r2SCAN+rVV10 run on BaLa3Te4 (Cmmm) finished: unscreened plasma energy of free electrons = 3.84 eV, least unscreened plasma energy over polarisations = 3.71 eV, lowest plasmon = 9.91 eV, sunlight absorbed by an opaque piece = 59 %, daylight through a 10 nm film = 82 %, width of hyperbolic range = 0.00 eV
r²SCAN run on L12 TaCo3 (Pm-3m) finished: unscreened plasma energy of free electrons = 4.14 eV, lowest plasmon = 10.77 eV, sunlight absorbed by an opaque piece = 41 %, daylight through a 10 nm film = 8 %, mean interband ε2 from 800 to 2500 nm = 20